{"compound": "Cs2TlBr3", "space_group": "#164", "method": "GGA-PBE", "volumetric mass density [g/cm³]": 5.00, "energy above the convex hull of competing phases [meV atom⁻¹]": 57, "atomisation energy per atom [eV/atom]": 2.71}
{"compound": "LuMn5Bi6", "space_group": "P-3m1", "method": "r²SCAN", "cell volume per atom [Å³/atom]": 25.3}